Computed values

NdIrSi3 (I4mm), (100) surface, 8.4 Å film
functional: DFT-PBEsol
⟨dNN⟩: 2.485 Å
slab thickness between the outermost nuclei: 6.357 Å
minimum nearest-neighbour distance: 2.298 Å